Within GGA-PBEsol, Cs₄IrRhBr₁₀ (#139) (remark: doubtful: the cell and its end members may not have kept one structure) is found to have an enthalpy of mixing ΔH_mix from the P4/mmm end members Cs₂RhBr₅ and Cs₂IrBr₅ of -2.596 meV/atom.